formula, symmetry, case, theory, remark, density of electronic states g(E) within roughly 0.4 eV on either side of the Fermi level [states/eV per atom]
Nb3Zn, Pm-3n, "neutral Zn_{Nb}, supercell size: 32 atoms", PBEsol, -, 1.105
Mg2RhGa, P63/mmc, "Pb substituting for Ga, 1 in 8", PBEsol, -, 0.519
Ti3PtSe6, R-3, "neutral Pt_{Ti} (site 2 of 2), supercell size: 30 atoms", PBEsol, "doubtful: the average over energy may be far from the value at the Fermi level itself, and can even change the other way", 0.532
TiRh3Au5, Imm2, -, r²SCAN, -, 0.722